Calculated properties

* initially unpassivated molybdenum (100) surface with hydrogen adsorbed to an areal density of 2.5 atoms/nm², simulation cell with a 0.79 nm² cross-section parallel to the surface: r2SCAN+rVV10 (remark: r2SCAN+rVV10's magnetism here may be an artefact; this method missed its lab check on level shifts) surface work function 4.42 eV, change in surface work function compared with the surface before modification 0.27 eV
* Pt2Si (I4/mmm, tetragonal), freestanding 0.81-nm-thick (112)-oriented thin film, 4-layer slab: PBEsol on rescaled r2SCAN geometries (remark: this method missed its lab check on elements' work functions) Φ 5.31 eV
* CHC on Rh(100), 1.16 nm² of surface per periodic cell: rev-vdW-DF2 work function at a coverage of 6.9 per nm² 3.81 eV, q_Bader per adsorbate (average, 6.9 nm⁻²) -0.47 e, work function at a coverage of 7.7 per nm² 3.58 eV, q_Bader per adsorbate (average, 7.7 nm⁻²) -0.44 e, work function at a coverage of 8.6 per nm² 3.51 eV, q_Bader per adsorbate (average, 8.6 nm⁻²) -0.42 e
* initially unpassivated ruthenium (10-10) surface with hydrogen adsorbed to an areal density of 4.4 atoms/nm², simulation cell with a 0.92 nm² cross-section parallel to the surface: rev-vdW-DF2//r2SCAN+rVV10 (remark: its electronic state is in doubt; r2SCAN+rVV10 missed its lab check on level shifts; r2SCAN+rVV10's magnetism here may be an artefact) surface work function 5.36 eV, change in surface work function compared with the surface before modification 0.35 eV
* CuAl2 (I4/mcm, tetragonal), freestanding 0.8-nm-thick (100)-oriented thin film, 8 atomic planes, both surfaces truncated at the Al plane 1.09 Å above the next Al plane, ordered array of 3.5 N adatoms per nm² on the upper surface: RPBE on rescaled r2SCAN geometries (remark: this method missed its lab check on elements' work functions; partly reconstructed from the ideal cut) work function Φ averaged over both faces 4.22 eV
* W2N (I41/amd, tetragonal), freestanding NW (wire axis ∥ [110], D = 0.55 nm), 12 atoms/cell, cell formula W8N4: r2SCAN meta-GGA (remark: this method missed its lab check on elements' work functions; partly reconstructed from the ideal cut; magnetic here, unlike the bulk, perhaps spuriously; counted from a Fermi level inside its gap) Φ 4.11 eV
* OsSi (Pm-3m), free-standing 0.83 nm thick (110) film, 4 atomic layers: RPBE on rescaled r2SCAN geometries (remark: this method missed its lab check on elements' work functions) Φ 4.89 eV
* PdSi (Pnma, orthorhombic), freestanding NW (wire axis ∥ [100], D = 0.97 nm), 28 atoms/cell, cell formula Pd14Si14: PBEsol on rescaled r2SCAN geometries (remark: this method missed its lab check on elements' work functions; partly reconstructed from the ideal cut) Φ 4.73 eV
* initially bare ZrN(100), after adsorbing 4.8 H per nm², 0.84 nm² cell: rev-vdW-DF2//r2SCAN+rVV10 (remark: a rebuilt layer, which a real surface needn't reach) surface work function 3.98 eV, change in surface work function compared with the surface before modification 1.25 eV
* initially unpassivated niobium (110) surface with oxygen adsorbed to an areal density of 13.0 atoms/nm², simulation cell with a 0.92 nm² cross-section parallel to the surface: rev-vdW-DF2//r2SCAN+rVV10 (remark: r2SCAN+rVV10 missed its lab check on level shifts) surface work function 4.92 eV, change in surface work function compared with the surface before modification 0.20 eV
* an adlayer of NH2 on Al-terminated D023-ZrAl3(110), 1.47 nm² cell: rev-vdW-DF2 (remark: the surface itself rearranges) work function at a coverage of 10.2 per nm² 2.41 eV, q_Bader per adsorbate (average, 10.2 nm⁻²) -0.91 e
* initially bare Ir(100), after adsorbing 3.4 I per nm², 1.18 nm² cell: r2SCAN+rVV10 (remark: this method missed its lab check on level shifts) surface work function 4.07 eV, change in surface work function compared with the surface before modification -1.66 eV
* MoP (P-6m2, hexagonal), freestanding 1.13-nm-thick (11-20)-oriented thin film, slab of 7 atomic layers, ordered Cl adlayer (5.6 atoms/nm²) on the top surface: PBEsol on rescaled r2SCAN geometries (remark: this method missed its lab check on elements' work functions) work function Φ averaged over both faces 4.76 eV
* Pt2Al3 (P-3m1, trigonal), freestanding NW (wire axis ∥ [10-10], D = 0.65 nm), 15 atoms/cell, cell formula Al9Pt6: RPBE on rescaled r2SCAN geometries (remark: this method missed its lab check on elements' work functions; partly reconstructed from the ideal cut) Φ 4.26 eV
* cyclopentadienyl adlayer on Al-terminated NiAl(100), 1.49 nm² of surface per periodic cell: rev-vdW-DF2 work function at a coverage of 2.7 per nm² 3.69 eV, q_Bader per adsorbate (average, 2.7 nm⁻²) -2.03 e, work function at a coverage of 3.3 per nm² 3.91 eV, q_Bader per adsorbate (average, 3.3 nm⁻²) -1.76 e, work function at a coverage of 4.0 per nm² 4.17 eV, q_Bader per adsorbate (average, 4.0 nm⁻²) -1.37 e
* initially unpassivated tungsten (100) surface with fluorine adsorbed to an areal density of 1.3 atoms/nm², simulation cell with a 0.80 nm² cross-section parallel to the surface: r2SCAN+rVV10 (remark: r2SCAN+rVV10's magnetism here may be an artefact; this method missed its lab check on level shifts) surface work function 4.60 eV, change in surface work function compared with the surface before modification 0.17 eV
* initially unpassivated palladium (111) surface with fluorine adsorbed to an areal density of 3.8 atoms/nm², simulation cell with a 0.79 nm² cross-section parallel to the surface: RPBE//r2SCAN+rVV10 (remark: its electronic state is in doubt; r2SCAN+rVV10 missed its lab check on level shifts; r2SCAN+rVV10's magnetism here may be an artefact) surface work function 5.90 eV, change in surface work function compared with the surface before modification 0.88 eV
* NbP (I41md, tetragonal), freestanding 0.66-nm-thick (112)-oriented thin film, 6 atomic layers thick, inequivalent surfaces, Nb-terminated top covered by an ordered chlorine overlayer at 3.4 atoms nm⁻²: r2SCAN meta-GGA (remark: this method missed its lab check on elements' work functions; magnetic here, unlike the bulk, perhaps spuriously) work function Φ averaged over both faces 4.65 eV
* Cu3Al (Pmmn, orthorhombic), freestanding 0.39-nm-thick (010)-oriented thin film, a shorter than b, 3 atomic layers, Al/Cu-terminated on both faces: r2SCAN meta-GGA (remark: this method missed its lab check on elements' work functions) Φ 4.26 eV
* Co (Fm-3m, cubic), freestanding NW (wire axis ∥ [100], D = 1 nm), 26 atoms per unit cell: RPBE on rescaled PBEsol geometries (remark: this method missed its lab check on elements' work functions) Φ 4.04 eV
* TiSi2(C54)(001), rearranged from the bare surface, at 15.3 adsorbed O per nm², simulation cell with a 1.57 nm² cross-section parallel to the surface: RPBE//r2SCAN+rVV10 (remark: a rebuilt layer, which a real surface needn't reach) surface work function 4.51 eV, change in surface work function compared with the surface before modification 0.21 eV
* initially unpassivated tantalum (110) surface with chlorine adsorbed to an areal density of 3.3 atoms/nm², simulation cell with a 0.92 nm² cross-section parallel to the surface: r2SCAN+rVV10 (remark: this method missed its lab check on level shifts) surface work function 4.44 eV, change in surface work function compared with the surface before modification -0.50 eV
* RhAl (Pm-3m, cubic), freestanding 0.43-nm-thick (111)-oriented thin film, 5 atomic layers, symmetric Al termination: r2SCAN meta-GGA (remark: this method missed its lab check on elements' work functions) Φ 4.64 eV
* IrSi (Pnma, orthorhombic), freestanding 1.88-nm-thick (001)-oriented thin film, atomic layers: 24, termination: Si on Ir (both surfaces), as-cut outer layer spacing: 0.89 Å: r2SCAN meta-GGA (remark: this method missed its lab check on elements' work functions) Φ 4.86 eV